Calculated properties

According to HSE06, a neutral Sb interstitial in Pd3NiSb8 in R-3 (24-atom cell, from the pure elements) (remark: doubtful: it includes the strain energy of another functional's geometry) has a formation energy of 2.18 eV.
According to PBEsol, Ru at the Ir position in TiFe2Ir in F-43m, no. 216 (1/8 substitution) has a density of states within about 0.4 eV of the Fermi level of 0.540 states/eV per atom, a spin polarisation near the Fermi level of -9.02 %, a net spin moment of the cell of 39.09 μB and a largest spin moment on one atom of 2.879 μB.